Calculated properties

formula	space group	method	bulk modulus [GPa]
Ta4CN3	P-3m1	GGA-PBEsol	353